{"formula": "the reaction HCOOH* → HCO* + OH* on Ru(10-15)", "xc": "harmonic transition-state theory on r²SCAN+rVV10//rev-vdW-DF2", "remark": "the same calculation in rev-vdW-DF2 missed its lab check on barriers", "log10(kf/s⁻¹) at 200 °C": 8.6, "log10(kf/s⁻¹) at 300 °C": 9.4, "log10(kf/s⁻¹) at 400 °C": 10.0, "log10 of the reverse reaction rate per site in s⁻¹ at unit coverages and 300 °C": -1.7, "log₁₀ of the surface reaction probability per collision from the gas phase at 300 °C": 0.0}